First-principles data

AuCu3-type YTl3 was studied in r2SCAN (remark: doubtful), where its mean carrier speed at the Fermi energy equals 7.393 10⁵ m/s.

monoclinic GeSi2N4 in Pm (+3% uniaxial strain along [010]) was studied in PBEsol, where its uniaxial stress σ (positive in tension) equals 12.44 GPa.